Calculated properties

When the band of the antisymmetric C-H stretch of CH3 bonded to C (2 modes per cell) at the reacting site after the step (O)2Hf(NEtMe)2* + H2O → (O)2Hf(NEtMe)(OH)* + HNEtMe (earlier: Hf(NEtMe)4 binds at O-H and loses NEtMe as HNEtMe, then the grafted group loses NEtMe as HNEtMe to another O-H) on a-SiO₂ with 4.1 surface OH sites per nm² (simulation cell of 1.5 nm²) is calculated with r2SCAN+rVV10 (remark: such values missed their lab check in r2SCAN+rVV10; one small patch, and a learned potential made the glass; the product may have lower forms), the harmonic wavenumber of the band's lowest mode is 3097 cm-1 and the harmonic wavenumber of the band's highest mode is 3107 cm-1.